First-principles data

Within r²SCAN+rVV10, In_4 on clean RuO2(110) (lowest-energy isomer identified, without surface reaction) (remark: this method missed its lab check; the slab's magnetism may be an artefact) is found to have an E_b/n relative to isolated adatoms (positive = attractive) of -0.17 eV, an average energy per atom needed to remove all atoms of the cluster from the surface to vacuum as free atoms of 3.13 eV and an E_2 + E_2 − E_N (adsorbed clusters, N the total number of atoms) of -0.15 eV.
The reaction As4(g) → As4* (adsorption of a growth species) on bare InP (110) surface (1.47 nm² surface cell) was studied in HSE06-D3(BJ)//r²SCAN+rVV10 (remark: not checked against measurements), where its binding energy of the adsorbate (negative if bound) equals -1.23 eV.
gaseous WCl5(NEt2) (name: pentachloro(diethylamido)tungsten) was studied in binary-encounter-Bethe (BEB) theory on Hartree-Fock orbitals with an ωB97M-V threshold (remark: not checked against measurements), where its total cross section for ionization by electron impact at 70 eV equals 30.7 Å², its total cross section for ionization by electron impact at 100 eV equals 30.0 Å², its total cross section for ionization by electron impact at 200 eV equals 23.7 Å², its total cross section for ionization by electron impact at 500 eV equals 13.8 Å² and its total cross section for ionization by electron impact at 1000 eV equals 8.37 Å².
Within RPBE//r²SCAN+rVV10, the etch step (*O)3SiF + CH3F(g) → (*O)2SiF2 + *OCH3 (CH3F breaking the Si-O back bond) on a-SiO2 surface at a coverage of 4.1 F nm⁻² (Si site with initial bond lengths Si-F 1.56 Å and Si-O 1.61, 1.62, 1.64 Å, breaking the 1.61 Å bond, 1.45 nm² cell) (remark: not checked against measurements; one patch of a glass that a learned potential made; one site of one small amorphous model; the surface is metastable, as it has a lower form) is found to have a binding energy of the reactant to the surface (negative if bound) of 0.21 eV and a ΔE_r for the best of the sites examined (separated reactants to product) of -1.08 eV.
Within HSE06 on r²SCAN+rVV10 geometries, cation-codoped polar orthorhombic HfO2 containing Y (6.25% of cation sites) and Ta (6.25% of cation sites) (epitaxially strained to the (001) plane of the polar phase at -2% biaxial strain, in its own lowest-energy orientation, single Hf28Y2Ta2O64 SQS) (remark: not checked against measurements) is found to have an energy difference from the polar Pca2_1 film, E − E_film(Pca2_1) of -32.9 meV per formula unit.
Within DFT-HSE06, the point defect K_Bi in alpha-Bi2Te3 is found to have a nearest-neighbor K-Te distance (charge state 0) of 3.32 angstrom, a K displacement from the ideal lattice site, charge state 0 of 0.29 angstrom, a nearest-neighbor K-Te distance (charge state -2) of 3.33 angstrom and a K displacement from the ideal lattice site, charge state -2 of 0.02 angstrom.
Within harmonic transition-state theory on optB88-vdW//rev-vdW-DF2, the reaction Rh(C2H4)2(acac)* → Rh(C2H4)(acac)* + C2H4* on Rh(111) precovered with 5.7 NH per nm² (1.57 nm² cell, acac: acetylacetonate) (remark: the same calculation in rev-vdW-DF2 missed its lab check on clean surfaces' barriers; the barrier may be far too high, as the path may not begin at the reactant's lowest pose; any barrier to entering the layer is left out; DFT didn't follow the whole path; may be too fast, as any rise to the separated fragments isn't counted) is found to have a base-10 logarithm of the reaction probability per incident gas molecule at 300 °C, if not blocked by the layer of -5.3.
InP (F-43m) with Hf on 3.12% of the In sites (6.1×10²⁰ cm⁻³) (periodic array of neutral dopants, at the undoped r2SCAN+rVV10 lattice, no spin-orbit coupling) was studied in LAK on r²SCAN geometries (remark: not checked against measurements; one dopant per cell can't show mixed charge states; dopant states pin the Fermi level, so the carrier count is an estimate), where its number of conduction electrons per impurity atom equals 0.03.
the dissociation of adsorbed CH3CH2OH into adsorbed CH3CH2O and H on Mo(110) with 2.3 preadsorbed Cp ligands per nm² (1.75 nm² surface supercell) was studied in rev-vdW-DF2 (remark: not checked against measurements), where its ΔE of reaction with adsorbates at infinite separation equals -1.58 eV.
CH2NH2(ads) → CH2NH(ads) + H(ads) on Al-terminated Ni2Al3(10-11) was studied in harmonic transition-state theory on RPBE//rev-vdW-DF2, where its decadic logarithm of the forward rate coefficient in s⁻¹ at 200 °C equals 3.4, its decadic logarithm of the forward rate coefficient in s⁻¹ at 300 °C equals 5.1, its decadic logarithm of the forward rate coefficient in s⁻¹ at 400 °C equals 6.4 and its common logarithm of the rate constant of the back reaction in s⁻¹ per site, at 300 °C and unit coverages equals 1.3.
The point defect Pt_Al in α-Al2O3 (charge +2, spin 1/2, about C1 symmetry, nucleus: O with 4 Al at 1.84 to 2.05 Å, 3.46 Å from the atom with the most spin) was studied in DFT-HSE06, where its principal component of A(¹⁷O) with the smallest absolute value equals 1.67 MHz, its intermediate-magnitude principal value of the ¹⁷O hyperfine tensor equals 1.78 MHz, its ¹⁷O HFC principal value A_ii (greatest in magnitude) equals -15.4 MHz and its core-polarization contribution to the ¹⁷O isotropic hyperfine coupling constant equals 4.63 MHz.
Within r²SCAN+rVV10//rev-vdW-DF2, the surface reaction RhF6(ads) → RhF5(ads) + F(ads) on RhAl(110) (Al/Rh termination, Al precoverage 15.8 nm⁻²) (1.01 nm² surface supercell) (remark: the same calculation in rev-vdW-DF2 missed its lab check on clean surfaces' barriers; the surface itself rearranges; only an estimate, as no saddle converged; a reactant or product has no intact minimum) is found to have a transition-state energy relative to the gas-phase reactant of -9.83 eV.
The band of the rock of CH3 bonded to N (the 3rd highest in wavenumber of 3 such; 4 modes per cell) at the reacting site before the step N-Hf(NH2)(NMe2)2* + NH3 → N-Hf(NH2)2(NMe2)* + HNMe2 (earlier: Hf(NMe2)4 binds at N-H and loses NMe2 as HNMe2, then NH3 replaces the grafted group's NMe2 with NH2, releasing HNMe2) on β-Si3N4(0001) functionalized with NH2 at 6.0/nm² and NH at 6.0/nm² (1.5 nm² supercell) was studied in DFT-PBEsol (remark: not checked against measurements), where its I_IR per cell (E ⊥ surface) equals 0.9 km/mol.
Within r²SCAN+rVV10, the reaction Nb-O + NH3 → Nb-NH2 + H-O of one molecule with one Nb-O bond in Nb2O5 in the amorphous state (at the saddle point of the reaction at a single typical 2.01 Å bond, target Nb 5-fold coordinated by O, leaving O 3-fold by Nb at 105° and 124° to the bond) (remark: a learned potential made the glass; other bonds change too) is found to have a Nb(attacked)–O(leaving) distance of 2.63 angstrom, a distance of the molecule's nitrogen atom from the attacked niobium atom of 2.25 angstrom, a distance between the N of the molecule and the transferred H of 1.96 angstrom and a distance of the transferred hydrogen atom from the leaving oxygen atom of 0.97 angstrom.
Within HSE06 ΔSCF, a Ga atom (bonded to 3 N at 1.85 to 1.87 Å; 0.0 Å from the defect's centre; 1.1 Å into the GaN from the interface at the Ga face (0001) of GaN) at a Ga dangling bond (backed by three N) (charge +1; 1.1 Å into the GaN from the interface at the Ga face (0001) of GaN) in a stack of GaN/SiO2 heterostructure formed on the polar surfaces of GaN (remark: atoms' shifts narrowly missed their lab check; one small model of the interface) is found to have a Ga 2p BE shift vs. the same atom without the defect of 1.96 eV.
Within PBEsol ΔSCF on r²SCAN+rVV10 geometries, an O atom (bonded to H and C, and to Hf of the surface; donating an H bond to O) of intact adsorbed MeOH on clean amorphous HfO2 surface (θ = 0.84 nm⁻²) (remark: its lab check passed, but had no case like this; one small patch, and a learned potential made the glass; at best metastable, as a reacted form is lower) is found to have an O 1s core-level binding energy (CLBE, from the surface's pre-adsorption vacuum level, aligned to one measured peak) of 538.90 eV and an oxygen 1s core-electron binding energy shift (ΔCEBE) from the same level in the substrate of 3.13 eV.
Within HSE06 on r²SCAN geometries, selenium-doped BAs (F-43m) with a dopant concentration of 5.7×10²⁰ atoms/cm³ (1.56% of the arsenic replaced) (without spin-orbit coupling, periodic arrangement of neutral dopant atoms, undoped bulk r2SCAN cell dimensions) (remark: not checked against measurements) is found to have an E_F relative to the CB edge (undoped host, rigid bands, equal number of added electrons) of 0.205 eV and a density of states at the Fermi energy for a rigid-band model of the pristine host with equal electron density of 4.5e+21 per eV per cm³.
The point defect Mo_i in 4H-CSi (P6_3mc, #186) (4H polytype, charge +1, spin 1/2, about C3v symmetry, nucleus: Mo with 6 Si at 2.19 to 2.57 Å and 6 C at 2.19 to 2.31 Å, part of the defect and with the most spin) was studied in r²SCAN on HSE06 geometries (remark: transition-metal guests' couplings missed their lab check; the orbital term is left out, and may be large), where its ⁹⁵Mo Fermi-contact hyperfine constant equals 63.4 MHz and its anisotropic ⁹⁵Mo hyperfine constant b (A∥ = a + 2b) equals -16.4 MHz.
the gas-phase ligand-exchange reaction IrH3F3 + SiH4 → IrH4F2 + SiH3F was studied in PW6B95-D3(BJ)//ωB97X-D3(BJ) (remark: not checked against measurements; DFT didn't confirm the whole path; a species has a lower, rearranged form; strong spin-orbit coupling is left out; a species is a high-lying quartet, not what would really form), where its ΔH≠ at T = 298 K, quartet spin surface, step 1 of 2, relative to separated reactants equals -47.4 kJ/mol.
Within ωB97X-D3(BJ), the initial complex of PtF6 with SiH2Cl2 on the gas-phase ligand-exchange pathway to PtClF5 + SiH2ClF (triplet state) is found to have an entropy with respect to the infinitely separated reactants (298 K, 1 bar) of -127.8 J/(mol K), a total Hirshfeld charge of the reactant 1 fragment of -0.30 e and an α minus β electron population on the first reactant's atoms of 1.00.
Within TASK on r²SCAN geometries, Se-doped AlN (P63mc, 6.25% of N sites substituted, 3.0×10²¹ cm⁻³) (without spin-orbit coupling, periodic arrangement of neutral dopant atoms, undoped bulk r2SCAN cell dimensions) (remark: not checked against measurements; the structure may be peculiar to so small a cell) is found to have a computed average energy above E_V of the second-lowest majority-spin defect band in the gap of 3.22 eV, a computed second-lowest majority-spin in-gap impurity band bottom above the VBM of 2.71 eV, a computed upper band edge of the second-lowest majority-spin defect band in the gap, relative to the valence band top of 3.47 eV, a filled fraction of the second-lowest in-gap impurity band (majority spin) of 100 %, a Se character of the second-lowest majority-spin impurity band in the band gap of 1 % and a weight of the second-lowest majority-spin in-gap impurity band on the atoms neighboring Se of 38 %.
Within LAK with a full core hole on r²SCAN geometries, an O atom (neighbours Ga at 1.79 Å (which has 4 O), Ga at 1.88 Å (4 O), Zn at 1.94 Å (4 O)) in Ga-Zn-O in the amorphous phase (Ga:Zn at. ratio 2:1) (no defects, quench #8, broadening = 1 eV, energy calibrated to expt. ZnO peak) (remark: such values missed their lab check; a learned potential made the glass) is found to have an O K-edge XANES onset energy at σ = 0.25 Mb of 532.62 eV, a center of gravity of the O K-edge absorption from 528 to 548 eV of 538.59 eV, a location of the 1st of 2 maxima in the O K-edge absorption cross-section of 535.8 eV and an O K-edge absorption peak energy (2nd of 2 peaks) of 544.0 eV.
Within DFT-r2SCAN, vacancy-mediated iron diffusion in CZr (Fm-3m, #225) (replacing zirconium, with a zirconium-site vacancy as its partner) is found to have a net Bader charge of the Fe atom in the transition state of 0.85 e, a magnetic moment of Fe at the transition state of 2.61 μB, a relaxation volume ΔV_rel at the transition state of 9.4 Å3 and a nearest iron-carbon distance at the transition state of 1.87 angstrom.
Interstitial Ni in Ga3AlP4 (P-43m) (an ordered alloy, in the growth that favours it most, with chemical potentials relative to the elements of -0.47 eV for Ni) was studied in r²SCAN with HSE06 band edges (remark: a lower state may be missing; not checked against measurements), where its defect formation energy at the valence band maximum (q = +2) equals 1.25 eV, its defect formation energy at the valence band maximum (q = +1) equals 1.22 eV, its defect formation energy at the valence band maximum (q = 0) equals 1.80 eV, its defect formation energy at the valence band maximum (q = -2) equals 7.13 eV and its defect formation energy at mid-gap equals 1.80 eV.
The reaction Ga* + 3 F* + 3 iPrOH(g) → Ga vacancy + Ga(OiPr)3(g) + 3 HF(g) at a top Ga atom (originally bonded to 5 F) on fivefold site of GaF3(01-12) (surface unit cell of 2.01 nm²) was studied in r²SCAN+rVV10 (remark: this method missed its lab check on which materials etch), where its total reaction energy per atom removed equals 5.42 eV.
the activated complex in the gas-phase protolytic reaction PtF6 + CH3C(O)OH → Pt(CH3C(O)O)F5 + HF (triplet PES) was studied in ωB97X-D3(BJ), where its imaginary-mode wavenumber (magnitude) equals 135 cm⁻¹, its total Hirshfeld charge of the reactant 1 fragment equals -0.26 e and its α minus β electron population on the first reactant's atoms equals 1.00.
One triplet O2 molecule in CaMgSi2O6 in the amorphous state (at the minimum-energy site of one simulation cell, centre 2.75 Å from the closest atom of the guest-free glass, closest contact O···Mg = 2.72 Å) was studied in r²SCAN+rVV10 (remark: not checked against measurements; a learned potential made the glass; the search can miss sites where the gas takes an electron or reacts), where its gas insertion energy E_ins (w.r.t. the free gas, negative for binding) equals -0.34 eV and its ZPE term in the dissolution energy equals 0.03 eV.
Within rev-vdW-DF2//r²SCAN+rVV10, the reaction O-H* + Sn(NMe2)4 → O-Sn(NMe2)3* + HNMe2 (first ligand exchange) on hydroxylated m-ZrO2(-111) surface with 4.5 nm⁻² of bridging OH (1.33 nm² surface cell) (remark: r2SCAN+rVV10 missed its lab check on barriers; the path ends above the lowest product, and the step's own rise may be far lower) is found to have an overall activation energy (maximum energy increase from any state to any later state, including desorption) of 0.45 eV.
the uncharged aqueous species [Sc(C3H2O4)(OH)(H2O)4] (pentagonal bipyramidal, singlet, ligand bound by 2 carboxyl O; ligand, in any protonation state: malonate) was studied in ωB97M-V/SMD//B3LYP-D4 with 12 explicit outer waters, where its total IAO charge on the outer water molecules equals 0.12 e.
Si adatom on freestanding monolayer 1T-HfS2 was studied in r²SCAN+rVV10 (remark: the carrier is lower when delocalised; such values missed their lab check), where its charge-state transition level (0/-1) referenced to the VBM equals 2.26 eV, its charge-state transition level (0/-1) under the CBM equals -0.64 eV and its vacuum-aligned ε(0/-1) equals -4.45 eV.
Within DFT-r2SCAN, an O atom (bonded to 2 In and 1 Zn; to 3 In and 1 Zn without the defect; 3.93 Å from the defect) at interstitial H (charge -1; as a hydroxyl; nearest metals In at 2.4 Å, In at 2.6 Å, Zn at 2.7 Å, Zn at 2.7 Å and In at 2.8 Å) in In-Zn-O in the amorphous phase (In:Zn at. ratio 2:1) (remark: such values missed their lab check; a learned potential made the glass; it may ionize in a larger cell; metals trap two of the electrons, and in HSE06 such forms are almost never as stable as charge +1; the sign means little, as η is near 1) is found to have a ¹⁷O QCC (C_Q) of 1.15 MHz and an electric-field-gradient (EFG) asymmetry η of 0.98.
Si2H6 adsorbed on Si-terminated PtSi(011) (axes b < a < c) precovered with 4.4 PF3 per nm² (1.58 nm² surface supercell) was studied in rev-vdW-DF2 (remark: this method missed its lab check on clean surfaces; the layer rearranges into a lower form than its reference; the search may have missed a lower arrangement of the layer), where its energy of adsorption (negative = exothermic) equals -0.23 eV and its change in adsorption energy relative to the clean surface (positive = weaker binding) equals 0.11 eV.